crystal & case & method & remark & adsorption energy of the reacted state relative to the gas-phase molecule (negative if exothermic) [eV] \\
\hline
MoO$_2$Cl$_2$ adsorbed on Si(100)-(2×1) with one OH and one H per dimer, all OH on the same side of the row & coverage 0.85 per nm², reacted: 1 of its O on 1 Si, its Mo on 1 Si, inserted into a surface bond, and in the surface 1 Si-Si bond opened & RPBE-D3//r2SCAN+rVV10 & not checked against measurements; other products may be lower & -1.08 \\
atomic H adsorbed on α-cristobalite SiO2(101) with 2.4 OSiMe3 and 2.4 OH per nm² & coverage 0.61 per nm², reacted: CH4 (with CH3 from the surface, unbound) & ωB97M-V//r2SCAN+rVV10 & not checked against measurements; one of several forms of this termination; other products may be lower & -0.88 \\